Computed values

amorphous InGaZnO4 of low density (5.24 g/cm³), Zn atom (neighbours O at 1.82, 1.94 and 1.97 Å; nearest metal Ga at 2.67 Å; 1.77 Å from the defect) at an O vacancy (charge +2; the missing O was bonded to 1 Ga and 3 Zn; nearest metals Zn at 1.8 Å, Ga at 2.0 Å, Zn at 2.8 Å, Zn at 2.8 Å and In at 3.5 Å) | DFT (r2SCAN) (remark: such values missed their lab check; a learned potential made the glass; includes a lasting rearrangement of the glass) | electric quadrupole interaction constant C_Q(⁶⁷Zn): 48.6 MHz | electric field gradient asymmetry parameter: 0.68
amorphous In-Ga-Zn oxide (In:Ga:Zn = 1:1:2), Zn atom (bonded to 4 O; 2.59 Å from the defect) at interstitial H (charge +1; as a hydroxyl; nearest metals Ga at 2.4 Å, Zn at 2.5 Å, Zn at 2.6 Å, Zn at 2.8 Å and Ga at 2.9 Å) | LAK on r2SCAN geometries (remark: such values missed their lab check; a learned potential made the glass) | electric quadrupole interaction constant C_Q(⁶⁷Zn): -18.2 MHz
amorphous 5:1:6 indium-gallium-zinc oxide, Zn atom (bonded to 4 O; 3.77 Å from the defect) at an O vacancy (charge 0; the missing O was bonded to 2 In and 2 Zn; nearest metals Zn at 1.7 Å, In at 1.8 Å, In at 2.0 Å, Zn at 2.4 Å and Zn at 3.1 Å) | LAK on r2SCAN geometries (remark: such values missed their lab check; a learned potential made the glass) | electric quadrupole interaction constant C_Q(⁶⁷Zn): 15.2 MHz
amorphous 1:1:4 indium-gallium-zinc oxide, Zn atom (bonded to 4 O and 1 H; to 5 O without the defect; 1.83 Å from the defect) at interstitial H (charge -1; as H on metal; nearest metals Zn at 1.7 Å, Zn at 1.8 Å, Zn at 2.4 Å, Zn at 2.6 Å and Zn at 2.6 Å) | LAK on r2SCAN geometries (remark: such values missed their lab check; a learned potential made the glass; usually not the lowest form at this charge) | electric quadrupole interaction constant C_Q(⁶⁷Zn): 12.1 MHz
amorphous 1:3:6 indium-gallium-zinc oxide, Zn atom (bonded to 4 O; 2.76 Å from the defect) at interstitial H (charge -1; as H on metal; nearest metals Zn at 1.6 Å, Zn at 1.7 Å, Ga at 2.3 Å, Zn at 2.8 Å and In at 3.1 Å) | HSE06 on r2SCAN geometries (remark: such values missed their lab check; a learned potential made the glass; usually not the lowest form at this charge) | electric quadrupole interaction constant C_Q(⁶⁷Zn): 24.6 MHz